[PBEsol] As2Fe2K in I4/mmm, [100] axis strained uniaxially by +0.5%: calculated band gap = 0.0 eV; vs observed: unstrained As2Fe2K (I4/mmm): band gap 0 eV (a metal, no gap)
[PBEsol] Sr2FeCuO6 in Fm-3m, -1.2% uniaxial strain along [111]: calculated band gap = 0.0 eV
[GLLB-SC] O4SiSn in Cmmm, cell parameters taken from GeSiO4: calculated band gap = 6.7 eV
[PBEsol] O6Pb2SnZr in Pmm2, under biaxial strain of +2.4% in the (010) plane: calculated band gap = 2.1 eV